DFT results

- stack of pseudomorphic Ge on Si(001), at interface 2: r2SCAN meta-GGA (remark: the same calculation in HSE06 missed its lab check) valence band offset (VBM of Ge less that of Si) 0.90 eV
- stack of HfO2 on In-terminated InAs(001), interface 1, the upper cation-terminated (001) face of InAs against HfO2: HISS (remark: one small model of the interface; the same calculation in HSE06 missed its lab check) valence band offset, E_VBM(InAs) − E_VBM(a-HfO₂) 2.95 eV, electron barrier height from the InAs CBM to the amorphous HfO₂ CBM 2.86 eV
- SiO₂/Si(110) system, at interface 2: TASK (remark: one small model of the interface; the same calculation in HSE06 missed its lab check) VBM difference, Si minus amorphous SiO₂ 3.38 eV, conduction band offset (CBO) of amorphous SiO₂ relative to Si, positive if the amorphous SiO₂ CBM is higher 4.11 eV
- Al₂O₃ on Si(001) with a SiO₂ interlayer, interface 3, the second interface of SiO2 with Al2O3: r2SCAN meta-GGA (remark: one small model of the interface; the same calculation in HSE06 missed its lab check) valence band offset, VBM of amorphous SiO₂ minus VBM of amorphous Al₂O₃ -0.47 eV, conduction band minimum of amorphous Al₂O₃ relative to the conduction band minimum of amorphous SiO₂ -1.52 eV
- a stack of Si4O5N2 on Si(001), interface 1: HISS (remark: one small model of the interface; the same calculation in HSE06 missed its lab check) VBM difference, Si minus amorphous Si₄O₅N₂ 2.82 eV, conduction band offset (CBO) of amorphous Si₄O₅N₂ relative to Si, positive if the amorphous Si₄O₅N₂ CBM is higher 2.64 eV
- a stack of Al2O3 on Ge(001), interface 2, the lower (001) face of Ge against Al2O3: r2SCAN meta-GGA (remark: one small model of the interface; the same calculation in HSE06 missed its lab check) VBM difference, Ge minus amorphous Al₂O₃ 1.65 eV, conduction band offset (CBO) of amorphous Al₂O₃ relative to Ge, positive if the amorphous Al₂O₃ CBM is higher 2.46 eV
- stack of HfO2 on GaAs(110), interface 2, the lower (110) face of GaAs against HfO2: HSE06 hybrid DFT (remark: one small model of the interface; this method missed its lab check) valence band offset, E_VBM(GaAs) − E_VBM(a-HfO₂) 3.10 eV, electron barrier height from the GaAs CBM to the amorphous HfO₂ CBM 1.21 eV
- a stack of amorphous SiO2 on rutile SnO2(101), interface 1: HISS (remark: one small model of the interface; the same calculation in HSE06 missed its lab check) valence band offset (VBM of rutile SnO2 less that of amorphous SiO2) -0.22 eV, conduction band offset (CBM of amorphous SiO2 less that of rutile SnO2) 4.72 eV
- MoS₂ monolayer supported on a polar α-In₂Se₃-like Ga₂S₃ monolayer, 2×2 on √3×√3 R30°, polar layer lattice-matched by strain and polarized away from MoS₂, contact on its octahedral side: r2SCAN+rVV10 (remark: not checked against measurements) VB offset (positive when the MoS₂ edge lies above the polar layer's) 1.168 eV, vacuum-aligned VBM of MoS₂ (vacuum taken below the polar layer) -4.578 eV, conduction band discontinuity, Ec(MoS₂) − Ec(polar layer) 0.806 eV, conduction-band minimum (CBM) energy of MoS₂, with the vacuum level below the polar layer set to zero -2.822 eV
- a stack of Al-doped HfO2/SiO2 on Si(001), interface 4, the lower (001) face of Si against SiO2: TASK (remark: one small model of the interface; the same calculation in HSE06 missed its lab check) VBM difference, Si minus amorphous SiO₂ 3.60 eV, conduction band offset (CBO) of amorphous SiO₂ relative to Si, positive if the amorphous SiO₂ CBM is higher 3.89 eV
- monolayer PtSe2 on a polar monolayer of α-In2Se3-type Ga2S3, 1×1 on 1×1 cells, the polar layer strained to fit, the polar layer's dipole away from PtSe2, which lies on its sixfold side: r2SCAN+rVV10 (remark: not checked against measurements) VB offset (positive when the PtSe₂ edge lies above the polar layer's) 1.405 eV, vacuum-aligned VBM of PtSe₂ (vacuum taken below the polar layer) -4.424 eV, conduction band discontinuity, Ec(PtSe₂) − Ec(polar layer) 0.974 eV, conduction-band minimum (CBM) energy of PtSe₂, with the vacuum level below the polar layer set to zero -2.764 eV
- a-HfO₂/a-InGa₃Zn₂O₈ stack, at interface 2: TASK (remark: one small model of the interface; the same calculation in HSE06 missed its lab check) valence band offset, VBM of amorphous InGa₃Zn₂O₈ minus VBM of amorphous HfO₂ 0.09 eV, conduction band minimum of amorphous HfO₂ relative to the conduction band minimum of amorphous InGa₃Zn₂O₈ 2.51 eV
- GaS monolayer supported on a polar α-In₂Se₃-like Ga₂S₃ monolayer, (1×1)/(1×1) heterostructure, polar layer lattice-matched by strain and polarized away from the GaS on its six-coordinate side: HSE06 on r2SCAN+rVV10 geometries (remark: not checked against measurements) VB offset (positive when the GaS edge lies above the polar layer's) 0.758 eV, vacuum-aligned VBM of GaS (vacuum taken below the polar layer) -5.051 eV, conduction band discontinuity, Ec(GaS) − Ec(polar layer) 1.169 eV, conduction-band minimum (CBM) energy of GaS, with the vacuum level below the polar layer set to zero -1.897 eV
- a-Al₂O₃/a-SiO₂ stack, at interface 1: HISS (remark: one small model of the interface; the same calculation in HSE06 missed its lab check) valence band offset, VBM of amorphous Al₂O₃ minus VBM of amorphous SiO₂ 0.51 eV, conduction band minimum of amorphous SiO₂ relative to the conduction band minimum of amorphous Al₂O₃ 1.52 eV
- a stack of Al2O3 on In-terminated InAs(001), interface 1, the upper cation-terminated (001) face of InAs against Al2O3: HSE06 hybrid DFT (remark: one small model of the interface; this method missed its lab check) valence band offset, E_VBM(InAs) − E_VBM(a-Al₂O₃) 2.34 eV, electron barrier height from the InAs CBM to the amorphous Al₂O₃ CBM 2.85 eV
- 1L-MoS₂ on polar 1L-CuInP₂S₆, 2×2 stacked on 1×1, lattice mismatch accommodated by straining the polar layer, polarized away from MoS₂ with its Cu on the far side: rev-vdW-DF2 with spin-orbit coupling (remark: not checked against measurements) VB offset (positive when the MoS₂ edge lies above the polar layer's) 0.493 eV, vacuum-aligned VBM of MoS₂ (vacuum taken below the polar layer) -5.634 eV, conduction band discontinuity, Ec(MoS₂) − Ec(polar layer) 0.893 eV, conduction-band minimum (CBM) energy of MoS₂, with the vacuum level below the polar layer set to zero -3.954 eV
- a-HfO₂/a-SiO₂ stack, at interface 2: HISS (remark: one small model of the interface; the same calculation in HSE06 missed its lab check) valence band offset, VBM of amorphous HfO₂ minus VBM of amorphous SiO₂ 0.58 eV, conduction band minimum of amorphous SiO₂ relative to the conduction band minimum of amorphous HfO₂ 1.61 eV
- pseudomorphic In₀.₅Ga₀.₅P on GaAs(001), at interface 2: TASK (remark: the alloy is an ordered stand-in; the same calculation in HSE06 missed its lab check) valence band offset (VBM of GaAs less that of In0.5Ga0.5P) 0.33 eV
- a stack of amorphous La2O3 on amorphous SiO2, interface 1: HISS (remark: one small model of the interface; the same calculation in HSE06 missed its lab check) valence band offset, VBM of amorphous La₂O₃ minus VBM of amorphous SiO₂ 2.33 eV, conduction band minimum of amorphous SiO₂ relative to the conduction band minimum of amorphous La₂O₃ 0.86 eV
- BN monolayer supported on a polar α-In₂Se₃-like In₂Te₃ monolayer, √3×√3 on 1×1 cells, rotated by 30°, the polar layer strained to fit, the polar layer's dipole towards BN, which lies on its fourfold side: HSE06 on r2SCAN+rVV10 geometries (remark: not checked against measurements) VB offset (positive when the BN edge lies above the polar layer's) -1.855 eV, vacuum-aligned VBM of BN (vacuum taken below the polar layer) -7.828 eV
- monolayer PtSe2 on a polar monolayer of CuInP2Se6, √3×√3 on 1×1 cells, rotated by 30°, the polar layer strained to fit, the polar layer's dipole away from PtSe2, which lies on its side without the Cu: rev-vdW-DF2 (remark: not checked against measurements) VB offset (positive when the PtSe₂ edge lies above the polar layer's) 0.297 eV, vacuum-aligned VBM of PtSe₂ (vacuum taken below the polar layer) -5.283 eV
- stack of nitrided SiO2 on Si0.75Ge0.25(110) strained to Si, at interface 2: HSE06 hybrid DFT (remark: one small model of the interface; this method missed its lab check) valence band offset, E_VBM(Si₀.₇₅Ge₀.₂₅) − E_VBM(a-SiO₂) 3.90 eV, electron barrier height from the Si₀.₇₅Ge₀.₂₅ CBM to the amorphous SiO₂ CBM 2.68 eV
- 1L-HfS₂ on polar 1L-CuInP₂S₆, (√3×√3)R30° on (1×1), polar layer strained to fit, with HfS₂ on its Cu-free face and its dipole pointing away from that face: HSE06 on r2SCAN+rVV10 geometries (remark: not checked against measurements) VB offset (positive when the HfS₂ edge lies above the polar layer's) 0.137 eV, vacuum-aligned VBM of HfS₂ (vacuum taken below the polar layer) -6.513 eV, conduction band discontinuity, Ec(HfS₂) − Ec(polar layer) -0.240 eV, conduction-band minimum (CBM) energy of HfS₂, with the vacuum level below the polar layer set to zero -4.424 eV
- stack of SiO2 on diamond(111), at interface 2: TASK (remark: one small model of the interface; the same calculation in HSE06 missed its lab check) valence band offset (VBM of diamond less that of amorphous SiO2) 3.70 eV, conduction band offset (CBM of amorphous SiO2 less that of diamond) 0.47 eV
- stack of amorphous HfO2 on monolayer WS2, at interface 1: HSE06+D3(BJ) (remark: one small model of the interface; this method missed its lab check) valence band offset (VBM of monolayer WS2 less that of amorphous HfO2) 1.26 eV, conduction band offset (CBM of amorphous HfO2 less that of monolayer WS2) 2.23 eV